Tl3U3VSe8 in R-3m / r2SCAN+rVV10 / magnitude of the spin contribution to the uranium magnetic moment in the presence of SOC: 2.14 Bohr magnetons / magnitude of the spin contribution to the vanadium magnetic moment in the presence of SOC: 2.42 Bohr magnetons / net spin magnetic moment including spin–orbit interaction: 9.66 μB per formula unit
K₂PtNp₃O₁₂ in #166 / r²SCAN / magnitude of the spin contribution to the neptunium magnetic moment in the presence of SOC: 0.92 Bohr magnetons / net spin magnetic moment including spin–orbit interaction: 0.95 μB per formula unit
Y₃UZr₂N₆ in #12 / r²SCAN / magnitude of the spin contribution to the uranium magnetic moment in the presence of SOC: 0.63 Bohr magnetons
NbVPt₁₄ in #123 / r²SCAN / magnitude of the spin contribution to the vanadium magnetic moment in the presence of SOC: 1.40 Bohr magnetons